compound, system, functional, remark, outward kinetic energy left to the AlBr3 once it has escaped (estimated after a recoil of 1.834 eV) [eV]
initially clean Al(111) surface with Br at a coverage of 10.9 × 10¹⁴ cm⁻², "recoil ejection of AlBr2 from the surface, kick along the outward normal to the group AlBr2 as a whole, which has 2 Al-Br bonds to the surface and whose Al lies 2.06 Å below the highest atom, 0.83 nm² cell at 0 K", r2SCAN molecular dynamics, "not checked against measurements; may be off, as the trajectory didn't conserve energy well", 0.07